Computed values

When isolated tin in 3-nm-thick HfO2 atop 1.1-nm-thick SiO2 is calculated with GGA-PBEsol, the SiO2-equivalent thickness is 1.78 nm.